crystal, symmetry, system, method, remark, result
Mo4 Si3 W1, I4/mcm, -, r²SCAN, -, formation energy -0.36 eV/atom
Al3 Co1 Pd2(1 1 0), P4/mmm, film thickness 6.2 Å, r²SCAN, doubtful, work function 4.82 eV
S11 Se1 Ta4, Pm, -, rev-vdW-DF2, -, density of states within about 0.4 eV of the Fermi level 0.183 states/eV per atom; energy of mixing from TaSe3 and TaS3 in the P21/m structure -10.92 meV/atom
Ag2 Au3 Sn2, C2/m, "Mg incorporated on the Ag sublattice, 1 out of 8", r²SCAN, -, density of states within about 0.4 eV of the Fermi level 0.308 states/eV per atom
Al2 As1 In3 P4(1 0 0), C2, film thickness 13.6 Å, GGA-PBEsol, -, ionization potential 4.58 eV
Cl4 Cs2 F1 Zn1, P4/mmm, -, TM, doubtful: it includes the strain energy of another functional's geometry, energy of mixing from Cs2ZnF5 and Cs2ZnCl5 in the P4/mmm structure 27.75 meV/atom
Pt1 Se4 Ti1, C2/m, "free-standing 2D crystal, 2L", r2SCAN+D3(BJ), -, ionization potential 5.58 eV
Ca1 Pd6 Ta1, P4/mmm, "In incorporated on the Pd sublattice (next to 4 Ca and 8 Pd), 1 out of 24", HSE, -, substitution energy 0.31 eV
Fe2 Hf3 Si4(0 1 0), C2/m, film thickness 3.9 Å, HSEsol, -, density of states within about 0.2 eV of the Fermi level 0.208 states/eV per atom; spin polarisation near the Fermi level 18.60 %; largest spin moment on one atom 2.767 μB
YScPd2, Immm, -, HSE, -, volume 19.8 Å³/atom
Rb1 S2 Sb1(0 1 0), P1̄, film thickness 9.2 Å, TM, -, electron affinity 2.93 eV
BaLaTe2, R-3m, "(11-20) surface, 9.3 Å film", r2SCAN+rVV10, -, computed band gap 0.00 eV
Hg3 Te5 Zn2, R3m, -, HISS, -, computed band gap 0.85 eV
S4 Sb6 Se2 Te3, Cm, "free-standing 2D crystal, 2L", rVV10, doubtful, electron affinity 4.66 eV
Mo3 N1 Pt2(0 0 1), P4₁32, film thickness 3.4 Å, r²SCAN, -, work function 4.59 eV
Hf6C3N2O, P-1, "neutral N vacancy, 36-atom cell", HSE, -, density of states within about 0.4 eV of the Fermi level 0.206 states/eV per atom
Al1 Ga8 Ni6(0001), R3̄, film thickness 9.7 Å, GGA-PBEsol, -, surface energy 1.60 J/m2
Cd1 S3 Sn2, Imm2, "free-standing 2D crystal, 2L", r2SCAN+rVV10, -, cleavage energy 0.35 J/m2
Al4 Co2 Ir1, R3̄m, -, HSE12s, -, density of states within about 0.2 eV of the Fermi level 0.512 states/eV per atom
Ag2 S3 Sn1 Te1 Zn1, P1, "Bi incorporated on the Te sublattice, 1 out of 5", r²SCAN, -, net spin moment of the cell 1 μB; largest spin moment on one atom 0.267 μB
InGaZnO₄ (indium gallium zinc oxide), R3m, "(112̄0) surface plane, film thickness 6.6 Å", SevenNet-l3i5 (machine-learned potential), -, surface energy 0.93 J/m2
Nb3 Ti3 Zr1, -, "(001)-oriented film, film thickness ~15 Å, plane indexed on the ordered lattice, Ta replacing the outermost Zr atoms", r²SCAN, -, work function 3.67 eV
ScOBr (scandium oxide bromide), Pmmn, -, DFT-LDA, -, electron effective mass 1.51 m_e
ZrNi2Ge3, I4/mmm, "Bi substituting for Ge (5-fold site), 1 in 12", r2SCAN+SOC, -, substitution energy 2.07 eV